monoclinic ZrO2 (P21/c), Pb_{Zr} defect, charge +1, spin 1/2, about C1 symmetry, nucleus: Zr with 7 O at 2.08 to 2.23 Å, 2.08 Å from the atom with the most spin | DD-PBE0 on HSE06 geometries | quadrupole coupling eQVzz/h of ⁹¹Zr: -34.6 MHz | net spin on the atom (in its Voronoi cell): -0.019 electrons
ordered Hf0.5Zr0.5O2 (Pc), Mg_{Hf}-W_{Hf}, polar orthorhombic phase, Hf and Zr in alternate (001) planes, charge +1, spin 1/2, about C1 symmetry, nucleus: Zr with 7 O at 2.02 to 2.28 Å, 2.28 Å from the atom with the most spin | PBEsol on HSE06 geometries | quadrupole coupling eQVzz/h of ⁹¹Zr: -29.3 MHz | net spin on the atom (in its Voronoi cell): -0.011 electrons